Calculated properties

Task: estimate the HSE06+D3(BJ) result for C₁₂H₁₆ZnN₂S₈ [C2/m].
Answer: computed E_gap 2.15 eV